DFT results

According to HSE06 with spin-orbit coupling where it matters, over all directions, CaAl₃BO₇ (space group No. 5) has a m_e* of 0.47 mₑ.

According to r2SCAN+rVV10, AgBe₂AlTe₄ (silver beryllium aluminum telluride) (space group No. 82) has a total magnetic moment per atom of 0.00 μB/atom.

According to r2SCAN, the Sc-Cu-Au compound Sc₂CuAu (space group No. 225) has a ΔH_f of -0.57 eV per atom.

According to r2SCAN+rVV10, Mg₃WN₄ (magnesium tungsten nitride) (space group No. 121) has a ΔH_f of -1.06 eV per atom.

According to r2SCAN+rVV10, ScTiSb (scandium titanium antimonide) (space group No. 194) has a mean formation energy of a set of vacancies of 0.01 eV.

At the HSE06 level, NiGeTeO₆ (space group No. 149) shows a calculated bandgap energy of 4.21 eV.

At the r2SCAN level, Sr2Si3O8 (space group P21) shows a self-trapped hole level depth of 2.86 eV, a self-trapping energy E_ST of a hole of 1.29 eV and a depth of the self-trapped hole level on O of 2.86 eV.

According to r2SCAN, Ba₃Ca₄H₁₂Cl₂ (space group No. 174) has a ΔH_f of -0.94 eV per atom.